formula; symmetry; system; functional; remark; result
HfCoGe₂; P4/nmm, tetragonal; +1.5% biaxial strain in the (110) plane; r²SCAN+rVV10; -; "N(E) within ~0.2 eV of E_F 0.428 states/eV per atom; strain energy 6.689 meV/atom; mean biaxial stress (tension positive) 4.500 GPa"
Fr₂Se₂S; Cmc2₁, orthorhombic; -; HSE06 hybrid DFT; doubtful: it includes the strain energy of another functional's geometry; mixing energy relative to Fr₂Se₃ and Fr₂S₃ in the Cmc21 structure 23.51 meV/atom